Computed values

1. TiTl2FCl4 in #123, neutral point defect V_Cl, 32 atoms per supercell: r²SCAN M_tot per cell 5 μB, largest atomic spin magnetic moment 1.015 μB
2. cubic TiSrO3 in #221, point defect Gd_Sr, 1-in-8 replacement: PBEsol (remark: doubtful) M_tot per cell 6.815 μB, largest atomic spin magnetic moment 6.826 μB
3. AlMn in #221, point defect As_Al, 1-in-16 replacement: r²SCAN+rVV10 (remark: doubtful) M_tot per cell 51.33 μB
4. Ga7P2As2Sb3 in #8, neutral point defect V_Ga (site 6 of 7), 42 atoms per supercell: r²SCAN (remark: doubtful) M_tot per cell 0.333 μB, largest atomic spin magnetic moment 0.062 μB